the gas-phase dissociative ionization e⁻ + SiF3(NH3) → SiF3 + NH3⁺ + 2 e⁻ / ωB97M-V//ωB97X-D3(BJ) (remark: not checked against measurements) / thermochemical threshold energy at 0 K 10.58 eV
gas-phase dissociative electron attachment e⁻ + MeCH=NH → CH3CNH + H⁻, parent molecule: ethanimine / r2SCAN-D4//ωB97X-D3(BJ) (remark: not checked against measurements) / thermochemical threshold energy at 0 K 3.16 eV
gas-phase ion-pair formation e⁻ + BCl2(dmp) → BCl(dmp)⁺ + Cl⁻ + e⁻, dmp: 3-dimethylaminopropyl / r2SCAN-D4//ωB97X-D3(BJ) (remark: not checked against measurements) / thermochemical threshold energy at 0 K 6.05 eV
gas-phase electron-impact dissociative ionization e + OsO3F → OsO2F⁺ + O + 2e / B2GP-PLYP-D3(BJ)//ωB97X-D3(BJ) (remark: not checked against measurements) / thermochemical threshold energy at 0 K 13.84 eV
electron-impact cracking of Pd(PF3)3 gas to Pd(PF3)2⁺ + PF3 + 2e⁻ / ωB97M-V//ωB97X-D3(BJ) (remark: not checked against measurements) / thermochemical threshold energy at 0 K 9.30 eV
the gas-phase dissociative ionization e⁻ + Te(iPr)Cl → Te(iPr) + Cl⁺ + 2 e⁻ / PBE0-D3(BJ)//ωB97X-D3(BJ) (remark: not checked against measurements; a structure keeps a stray imaginary mode) / thermochemical threshold energy at 0 K 15.69 eV
gas-phase dissociative ionization e⁻ + n-C3F7OCF=CF2 → n-C3F7⁺ + CF2CFO + 2 e⁻, parent molecule: perfluoro(propyl vinyl ether) / ωB97M-V//ωB97X-D3(BJ) / thermochemical threshold energy at 0 K 11.21 eV
gas-phase ion-pair formation e⁻ + CuCl(NCMe) → Cu(NCMe)⁺ + Cl⁻ + e⁻, NCMe: acetonitrile / CCSD(T)//ωB97X-D3(BJ) (remark: not checked against measurements) / thermochemical threshold energy at 0 K 7.12 eV
the gas-phase dissociative ionization e⁻ + BH2(OH2) → BH2⁺ + H2O + 2 e⁻ / PBE0-D3(BJ)//ωB97X-D3(BJ) (remark: not checked against measurements; the neutral has a lower form) / thermochemical threshold energy at 0 K 9.09 eV
the gas-phase dissociative ionization e⁻ + BH2(OH) → BH2 + OH⁺ + 2 e⁻ / r2SCAN-D4//ωB97X-D3(BJ) (remark: not checked against measurements) / thermochemical threshold energy at 0 K 19.25 eV
polar dissociation of an isolated AlCl(OH2) molecule to AlCl⁻ and H2O⁺ by electron impact / ωB97M-V//ωB97X-D3(BJ) (remark: not checked against measurements) / thermochemical threshold energy at 0 K 12.78 eV
the gas-phase ion-pair formation e⁻ + MgF → Mg⁺ + F⁻ + e⁻ / B2GP-PLYP-D3(BJ)//ωB97X-D3(BJ) (remark: not checked against measurements) / thermochemical threshold energy at 0 K 8.68 eV
H atom elimination from IrH2 upon gas-phase electron capture to leave the IrH⁻ anion / PBE0-D3(BJ)//ωB97X-D3(BJ) (remark: not checked against measurements) / thermochemical threshold energy at 0 K 1.80 eV
the gas-phase dissociative electron attachment e⁻ + HfCl4(thf) → HfCl3(thf) + Cl⁻, thf: tetrahydrofuran / PBE0-D3(BJ)//ωB97X-D3(BJ) (remark: not checked against measurements) / thermochemical threshold energy at 0 K 1.59 eV
gas-phase electron-impact dissociative ionization Rh(N2) + e⁻ → Rh⁺ + N2 + 2e⁻ / CCSD(T)//ωB97X-D3(BJ) (remark: not checked against measurements; an atom's spin-orbit lowering may be too small) / thermochemical threshold energy at 0 K 8.26 eV
gas-phase dissociative ionization e⁻ + Ru(CO)4(CNMe) → Ru(CO)4⁺ + CNMe + 2 e⁻, CNMe: methyl isocyanide / r2SCAN-D4//ωB97X-D3(BJ) (remark: not checked against measurements) / thermochemical threshold energy at 0 K 9.46 eV
the gas-phase ion-pair formation e⁻ + SiCl(NCO) → Si(NCO)⁺ + Cl⁻ + e⁻ / r2SCAN-D4//ωB97X-D3(BJ) (remark: not checked against measurements) / thermochemical threshold energy at 0 K 7.94 eV
gas-phase ion-pair dissociation e⁻ + ZrF2Cl → ZrFCl⁺ + F⁻ + e⁻ / CCSD(T)//ωB97X-D3(BJ) (remark: not checked against measurements) / thermochemical threshold energy at 0 K 10.83 eV
gas-phase dissociative ionization e⁻ + TaCl(OMe) → Ta(OMe)⁺ + Cl + 2 e⁻ / B2GP-PLYP-D3(BJ)//ωB97X-D3(BJ) (remark: not checked against measurements; a ground state's spin is unsure) / thermochemical threshold energy at 0 K 11.92 eV
gas-phase dissociative ionization e⁻ + PHMe2 → PMe2 + H⁺ + 2 e⁻ / r2SCAN-D4//ωB97X-D3(BJ) (remark: not checked against measurements) / thermochemical threshold energy at 0 K 16.82 eV
Br atom elimination from ZnHBr upon gas-phase electron capture to leave the ZnH⁻ anion / CCSD(T)//ωB97X-D3(BJ) (remark: not checked against measurements) / thermochemical threshold energy at 0 K 3.29 eV
loss of F⁻ from GaOF on gas-phase electron attachment to leave neutral GaO / ωB97M-V//ωB97X-D3(BJ) (remark: not checked against measurements) / thermochemical threshold energy at 0 K 1.24 eV
gas-phase ion-pair formation e⁻ + SiH3Me → SiH3⁺ + CH3⁻ + e⁻ / CCSD(T)//ωB97X-D3(BJ) (remark: not checked against measurements) / thermochemical threshold energy at 0 K 11.77 eV
gas-phase ion-pair dissociation e⁻ + GaOI → GaO⁺ + I⁻ + e⁻ / r2SCAN-D4//ωB97X-D3(BJ) (remark: not checked against measurements) / thermochemical threshold energy at 0 K 9.53 eV